| formula | case | theory | remark | result |
|---|---|---|---|---|
| amorphous HfO2 film surface with an areal OH density of 6.7/nm² | reaction O-H* + Hf(NMe2)4 → O-Hf(NMe2)3* + HNMe2 (Hf(NMe2)4 = tetrakis(dimethylamido)hafnium) at a full inhibitor layer of benzotriazole (bound by benzotriazole + OH* → C6H4N3* + H2O; 4.2 per nm²), cell footprint 1.19 nm² | ωB97M-V//r2SCAN+rVV10 | not checked against measurements; a higher saddle may lie on the way; a surface atom is drawn up, over an unknown barrier; an unconfirmed saddle; one patch of a glass that a learned potential made | transition-state energy (relative to the separated reactants) 2.51 eV; activation barrier (from the adsorbed state) 3.49 eV; shift of the transition-state energy by the inhibitor (inhibited less uninhibited surface, each at its best site) 4.64 eV |
| TiN (100), bare | reaction C7H5O2* → C7H5O* + O* at a full inhibitor layer of benzoic acid (bound by PhCOOH → C7H5O2* + ½ H2; 5.6 per nm²), cell footprint 1.78 nm² | transition-state theory on rev-vdW-DF2//r2SCAN+rVV10 | r2SCAN+rVV10 missed its lab check on layers' densities and losses; with estimated vibrations | Arrhenius activation energy of the forward reaction (250 °C) 2.72 eV; log10 of the rate constant of the forward reaction in s⁻¹ (250 °C) -13.0; log10 of the forward rate per site in s⁻¹, ignoring the reverse reaction (250 °C) -13.0 |
| bare W(110) surface | reaction MoCp2H2 → MoH(C5H5)2* + H* (MoCp2H2 = bis(cyclopentadienyl)dihydridomolybdenum) at a full inhibitor layer of aniline (bound by aniline → C6H6N* + ½ H2; 2.7 per nm²), cell footprint 1.48 nm² | optB88-vdW//r2SCAN+rVV10 | not checked against measurements; a higher saddle may lie on the way; from a constrained structure, not a true saddle; other bonds change too; the inhibitors move aside, over an unknown barrier; the top may be a constrained point on the way into the layer | transition-state energy (relative to the separated reactants) 0.18 eV; shift of the transition-state energy by the inhibitor (inhibited less uninhibited surface, each at its best site) 4.44 eV |